Calculated properties

formula  space group  theory  result
KSc2InSe4  C2/m  r2SCAN+rVV10  magnetic moment per atom 0.00 Bohr magnetons per atom
tetragonal TiVSb  P4/nmm  r2SCAN  mass density 6.85 g cm⁻³; decomposition energy (negative if stable) 40 meV per atom; atomization energy per atom 4.36 eV atom⁻¹; electronic density of states at the Fermi level N(EF) 0.56 per eV per atom